First-principles data

- Si(100)-(2×1), with one H on each dimer atom, then modified (H replaced by I: 0.8 per nm²), recoil ejection of SiI from the surface, kick along the outward normal to the group SiI as a whole, which has 3 Si-Si bonds to the surface and whose Si lies 2.29 Å below the highest atom, 1.18 nm² cell at 0 K: HSE06 on r²SCAN geometries (remark: the same calculation in r2SCAN missed its lab check on differences between elements' cohesive energies) energy to remove a neutral SiI fragment to infinity without any relaxation 6.50 eV